| crystal | space group | system | method | remark | theoretical smallest direct gap [eV] | observed |
|---|---|---|---|---|---|---|
| (112̄0) In₂CS surface | R3m | 7.6 Å thick film | rSCAN | - | 0.896 | - |
| (010) NbVO₅ surface | Cm | 7.4 Å thick film | HSE03 | - | 3.177 | - |
| GeBiSbTe₄ | R3m | two-dimensional (2D) nanosheet, 1 ML | PBE | - | 0.644 | bulk GeBiSbTe4 (trigonal, R-3m): band gap = 0.2 eV |
| ordered KCl₀.₅I₀.₅ | R3̄m | - | HSE06@PBE | - | 5.005 | - |
| Ca2SnGe | Amm2 | (010) surface, 4.6 Å film | PBEsol | doubtful: the gap is so narrow that the bands may be crossed or inverted | 0.161 | - |
| (010) Na₃PN₂O₆ surface | Imm2 | 5.2 Å thick film | HSE06@PBE | - | 4.374 | - |
| W₂MoS₆ | Cm | - | GLLB-SC | - | 1.879 | - |
| ordered Hf₀.₅Ti₀.₅O₂ | I4₁md | - | PBEsol | - | 2.550 | - |